Simulation summary

CH$_{3}$CH on Si-terminated NbSi$_{2}$(10-12)
functional: RPBE//rev-vdW-DF2
remark: the same calculation in rev-vdW-DF2 missed its lab check
E$_{f}$ (vs. CH$_{4}$(g), H$_{2}$(g)): 1.84 eV

amorphous InGaZnO$_{4}$ cooled from the melt at 270 K/ps, O atom (bonded to 3 In and 1 Ga; 3.33 Å from the defect) at an O vacancy (charge 0; the missing O was bonded to 1 In and 2 Ga; nearest metals Ga at 1.7 Å, In at 2.0 Å, Ga at 2.1 Å, Ga at 3.0 Å and Zn at 3.3 Å)
functional: LAK on r2SCAN geometries
remark: such values missed their lab check; a learned potential made the glass
C_Q (e²qQ/h) of ¹⁷O: 2.61 MHz

clean Si(001)-2x1, one P in the nearest non-bonded like site of the top layer, reaction BH3(g) → BH2* + H* (dissociative adsorption) at the two atoms of one dimer (bare Si and bare Si), slab model with a 2.36 nm² lateral cell
functional: r2SCAN+rVV10
d_B-Si (new bond, final state): 1.94 Å
d_H-Si (new bond, final state): 1.50 Å

the gas-phase dissociative ionization e⁻ + Ta(NEt)I3 → TaI3⁺ + NEt + 2 e⁻
functional: r2SCAN-D4//ωB97X-D3(BJ)
remark: not checked against measurements
thermochemical onset at 0 K: 13.08 eV

amorphous In-Ga-Zn-O (In:Ga:Zn = 3:1:2), In atom (bonded to 6 O at 2.03 to 2.52 Å), defect-free, melt-quenched sample 3
functional: LAK on r2SCAN geometries
remark: such values missed their lab check, which had only other elements; a learned potential made the glass
QCC C_Q for In-115: -220 MHz

Ru(CH$_{3}$)(CO)* → Ru(CH$_{3}$)* + CO* on Ru(0001)
functional: harmonic transition-state theory on rev-vdW-DF2
remark: this method missed its lab check on barriers
base-10 logarithm of the forward reaction rate constant in s⁻¹ at 200 °C: 10.1
base-10 logarithm of the forward reaction rate constant in s⁻¹ at 300 °C: 10.6
base-10 logarithm of the forward reaction rate constant in s⁻¹ at 400 °C: 11.0
lg(k$_{rev}$/s⁻¹) at 300 °C, site-normalised, unit coverages: 8.9

hydrogen-covered silicon (001)-2×1 surface containing rebonded SB steps, reaction Si3H8(g) + H* → SiH3* + Si2H6(g) (exchange with a surface group; the molecule's Si atom gives one of its own H atoms to the leaving group, and takes the surface's) at a surface Si atom that is rebonded to a step, slab model with a 4.73 nm² lateral cell
functional: r2SCAN+rVV10
bond distance of the new Si-Si bond in the product state: 2.34 Å
d_Si-H (new bond, final state): 1.49 Å

substitutional tin on an tungsten site in a-WN, averaged over the different sites
functional: PBEsol on r2SCAN geometries
remark: not checked against measurements; a learned potential made the glass; sites were chosen for an easy hop of the host's atom
migration energy for exchange with a neighbouring W vacancy: 0.23 eV

amorphous In-Ga-Zn-O (In:Ga:Zn = 1:1:4), O atom (bonded to 1 Ga and 3 Zn; 2.72 Å from the defect) at an O vacancy holding one H (charge -1; as H on metal; the missing O was bonded to 1 In, 1 Ga and 2 Zn; nearest metals Zn at 1.6 Å, In at 1.6 Å, Zn at 2.1 Å, Zn at 2.4 Å and Ga at 2.9 Å)
functional: LAK on r2SCAN geometries
remark: such values missed their lab check; a learned potential made the glass; it may ionize in a larger cell; metals trap two of the electrons, and in HSE06 such forms are almost never as stable as charge +1
C_Q (e²qQ/h) of ¹⁷O: -2.55 MHz

β-Si$_{3}$N$_{4}$(0001) termination carrying 6.0 NH$_{2}$ + 6.0 NH per nm², N atom (in Cl3H3MoN2; bonded to 2 H and N; accepting an H bond from N, donating an H bond to Cl) of the adsorbed product of the step N-MoCl4* + N2H4 → N-MoCl3(NHNH2)* + HCl (earlier: MoCl5 binds at N-H and loses Cl as HCl), θ = 0.67 nm⁻²
functional: PBEsol ΔSCF on r2SCAN+rVV10 geometries
remark: its lab check passed, but had no case like this; the product may have lower forms
N 1s core ionization energy (relative to the vacuum level of the surface with no adsorbate, calibrated using one experimental peak): 403.32 eV
N 1s chemical shift referenced to the substrate's own N 1s line: 2.77 eV

reaction MoO* → Mo* + O* on Mo/N-terminated β-Mo2N(001)
functional: rev-vdW-DF2
remark: this method puts whole depositions too far uphill
ΔE of reaction with adsorbates at infinite separation: 0.79 eV

gaseous Ba(OH)2, name: dihydroxobarium
functional: ωB97X-D3(BJ)
Ba–O interatomic distance (central atom to ligand): 2.273 Å
θ(O–Ba–O): 128 degrees

Be-doped polar orthorhombic ZrO$_{2}$ (Pca2₁) with Be on 6.25% of cation sites and charge-compensating vacancies on 3.12% of O sites, zero stress, one Zr$_{30}$Be$_{2}$O$_{62}$ SQS supercell, coherent switching, oxygen moving across the cation planes, Pbcm pathway
functional: LDA
remark: not checked against measurements
polarization reversal barrier: 127.2 meV per formula unit
ΔE(reversed − initial), same dopant site occupancy: 13.4 meV per formula unit
spontaneous polarisation along c, taken as half the switched charge: 68.5 μC cm⁻²

aqueous cleavage of the Ge-O bond of Ge(OH)3-OSiH3 (a cluster model of SiGe's oxide) by HF2⁻ with NH4⁺, with 3 extra water molecules treated explicitly, 1 mol L⁻¹ preassembled etchant, via an associative pathway
functional: ωB97M-V/SMD//B3LYP-D4
remark: this method missed its lab check; the vibrations don't confirm a saddle
ΔG‡ for Ge-O bond cleavage via TS3 measured from the separated reactants at 25 °C: 28.6 kJ mol⁻¹

(101) surface of α-cristobalite SiO$_{2}$ with a single-silanol density of 4.9 nm⁻², surface O atom (bonded to H and Si, and to Hf of the adsorbate; level with the adsorbate-free surface's top heavy atom) beside intact adsorbed Hf(OEt)4, θ = 0.61 nm⁻²
functional: PBEsol ΔSCF on r2SCAN+rVV10 geometries
remark: its lab check passed, but had no case like this; at best metastable, as a reacted form is lower
O 1s core ionization energy (relative to the vacuum level of the surface with no adsorbate, calibrated using one experimental peak): 538.71 eV
O 1s chemical shift referenced to the substrate's own O 1s line: 0.77 eV

the gas-phase dissociation W(vinyl)Cl5⁻ → W(vinyl)Cl4 + Cl⁻
functional: ωB97M-V//ωB97X-D3(BJ)
remark: not checked against measurements; far from the other functionals
reaction energy for dissociation at 0 K: 2.20 eV